Computed values

crystal	space group	method	mean interband ε2 from 800 to 2500 nm
TiSn2 intermetallic	Fddd	r2SCAN	41
Hf2NbC3 (hafnium niobium carbide)	P-3m1	r2SCAN	21
Ta2RuAu intermetallic	I4/mmm	r2SCAN	27
Hf3IrAl3Si2 (hafnium iridium aluminum silicide)	P-62m	r2SCAN	33
Zr3O (zirconium oxide)	P6_322	r2SCAN	33
SrIrGe (strontium iridium germanide)	P4/nmm	r2SCAN+rVV10	12
IrAlSi (iridium aluminum silicide)	Amm2	r2SCAN	16
LaZnSnH (lanthanum zinc tin hydride)	P4/nmm	r2SCAN	24
Y5Si3C	P6_3/mcm	r2SCAN	21
TaAl5	P6322	r2SCAN	36
Cu2Ag5Au5 intermetallic	C2/m	r2SCAN	21
LaPdAl2Ge (lanthanum palladium aluminum germanide)	I4mm	r2SCAN	29